First-principles data

trigonal YSiBr (space group #164) / r2SCAN+rVV10, from the optical spectrum / intraband plasma energy ħω_p 3.97 eV
tetragonal LiNbSi$_{2}$ (space group #139), wavelength: 633, thickness: 10 / r2SCAN, from the optical spectrum / intraband plasma energy ħω_p 3.82 eV
hexagonal BaNiP (space group #194) / r2SCAN+rVV10, from the optical spectrum / intraband plasma energy ħω_p 4.11 eV
tetragonal Mg$_{2}$Ru$_{2}$Ge (space group #127), wavelength: 633, thickness: 10 / PBEsol, from the optical spectrum / intraband plasma energy ħω_p 3.21 eV
tetragonal SrBi$_{3}$ (space group #139), wavelength: 555, thickness: 10 / r2SCAN, from the optical spectrum / intraband plasma energy ħω_p 5.60 eV
hexagonal BaPt (space group #194) / r2SCAN, from the optical spectrum / intraband plasma energy ħω_p 2.41 eV
trigonal TiVSnC (space group #164) / r2SCAN+rVV10, from the optical spectrum / intraband plasma energy ħω_p 4.04 eV
rhombohedral Zr$_{3}$Be$_{2}$C$_{4}$ (space group #166) / r2SCAN+rVV10, from the optical spectrum / intraband plasma energy ħω_p 3.37 eV
rhombohedral Li$_{3}$Lu$_{2}$Te$_{4}$ (space group #166), wavelength: 633, thickness: 10 / r2SCAN, from the optical spectrum / intraband plasma energy ħω_p 2.83 eV
hexagonal BaPt$_{5}$ (space group #191) / r2SCAN, from the optical spectrum / intraband plasma energy ħω_p 4.46 eV
monoclinic NaAcSb$_{2}$Se (space group #11) / r2SCAN+rVV10, from the optical spectrum / intraband plasma energy ħω_p 1.51 eV
orthorhombic SrPdIn (space group #62) / r2SCAN, from the optical spectrum / intraband plasma energy ħω_p 3.82 eV
tetragonal LuCo$_{2}$B$_{2}$ (space group #139) / r2SCAN, from the optical spectrum / intraband plasma energy ħω_p 4.89 eV
tetragonal KAlGe (space group #129) / r2SCAN, from the optical spectrum / intraband plasma energy ħω_p 2.00 eV
LiBaAu (space group P-6m2), wavelength: 530, thickness: 10 / PBE, from the optical spectrum / intraband plasma energy ħω_p 2.99 eV
ScNbNi6 (space group Pmm2) / r2SCAN, from the optical spectrum / intraband plasma energy ħω_p 3.17 eV
rhombohedral Li$_{2}$C$_{6}$I (space group #160) / r2SCAN+rVV10, from the optical spectrum / intraband plasma energy ħω_p 4.30 eV
tetragonal BaCd$_{2}$Pb$_{2}$ (space group #139) / r2SCAN, from the optical spectrum / intraband plasma energy ħω_p 5.53 eV
tetragonal Sr$_{3}$Hg$_{2}$ (space group #127) / r2SCAN, from the optical spectrum / intraband plasma energy ħω_p 2.96 eV
tetragonal Nb$_{3}$Ga$_{2}$ (space group #127) / r2SCAN, from the optical spectrum / intraband plasma energy ħω_p 3.71 eV
LiZnGa (space group P-6m2), wavelength: 300, thickness: 10 / PBEsol, from the optical spectrum / intraband plasma energy ħω_p 6.93 eV
tetragonal Rh$_{2}$IrPt$_{4}$Cu$_{2}$ (space group #139) / r2SCAN+rVV10, from the optical spectrum / intraband plasma energy ħω_p 6.32 eV
cubic MgPtGe (space group #216), wavelength: 532, thickness: 10 / PBEsol, from the optical spectrum / intraband plasma energy ħω_p 7.09 eV
trigonal Li$_{15}$Mg$_{6}$Cu$_{15}$Sb$_{4}$ (space group #164), wavelength: 555, thickness: 10 / PBEsol, from the optical spectrum / intraband plasma energy ħω_p 3.16 eV
orthorhombic CaMg$_{2}$Au (space group #62) / r2SCAN, from the optical spectrum / intraband plasma energy ħω_p 2.82 eV
tetragonal Li$_{2}$In$_{3}$ (space group #123), wavelength: 532, thickness: 10 / PBEsol, from the optical spectrum / intraband plasma energy ħω_p 6.62 eV
cubic Li$_{2}$NiGa (space group #216) / r2SCAN, from the optical spectrum / intraband plasma energy ħω_p 6.93 eV
tetragonal BaPd$_{2}$Bi$_{2}$ (space group #129) / r2SCAN+rVV10, from the optical spectrum / intraband plasma energy ħω_p 3.98 eV
hexagonal SrNb$_{3}$O$_{6}$ (space group #189) / r2SCAN, from the optical spectrum / intraband plasma energy ħω_p 1.92 eV
triclinic Na$_{7}$CdBC$_{57}$ (space group #1) / r2SCAN, from the optical spectrum / intraband plasma energy ħω_p 2.91 eV
orthorhombic Mg$_{2}$B$_{3}$C (space group #25) / r2SCAN, from the optical spectrum / intraband plasma energy ħω_p 6.04 eV
tetragonal Pd$_{4}$SiTe (space group #123) / r2SCAN, from the optical spectrum / intraband plasma energy ħω_p 5.58 eV